First-principles data

[GLLB-SC] Pb2ZrTiO6 [I4mm] (remark: doubtful): electron effective mass m* = 1.08 m₀
[PBE0] Y2GaAlN4 [P2/m], on the lattice of Y2ScAlN4: calculated minimum vertical band gap = 2.967 eV
[PBEsol] WGeSi [Cmmm, No. 65], (001) in-plane biaxial strain of +2.4%: calculated VBM–CBM gap = 0.00 eV
[PBEsol] ordered Hf0.25Zr0.75O2 [P-42m, No. 111], (110) in-plane biaxial strain of -1%: calculated VBM–CBM gap = 4.01 eV